[r2SCAN+rVV10] tetragonal lead titanate (100)/cubic boron arsenide (110) junction: work of separation W_sep = 0.794 J/m², minimum interfacial distance = 1.40 Å, interface dipole (ID) = -0.920 eV
[r2SCAN+rVV10] hexagonal samarium(0001)/L12 CuAu3(111) junction: work of separation W_sep = 3.19 J/m², minimum interfacial distance = 2.86 Å, contact potential across the interface = -1.85 eV
[r2SCAN+rVV10 with HSE06 band edges] R-3m Sb2Te2Se(0001) on Fd-3m Ge(111): valence band offset of the film with respect to the substrate = -0.220 eV, conduction band offset of the film with respect to the substrate = -0.684 eV
[r²SCAN] Pd on InAs(110): interfacial energy σ = -1.30 J/m²
[r2SCAN+rVV10] ruthenium(0001)/lithium fluoride (001) (rock salt structure) interface: interfacial distance = 2.94 Å
[r2SCAN+rVV10] Fm-3m Pt(111) on Pnma Ca2Si(001): minimum interfacial distance = 2.33 Å, interface dipole (ID) = 3.13 eV
[an optimally tuned hybrid (PBE-based)] magnesium zinc arsenide Mg2ZnAs2 (space group No. 156): tuned SR EXX fraction = 27.4 %, spatial spread of the Wannier orbital on which the hybrid functional is tuned = 3.50 Å²
[r²SCAN] titanium silicon carbide/silicon(111) stack: interfacial energy σ = 0.903 J/m²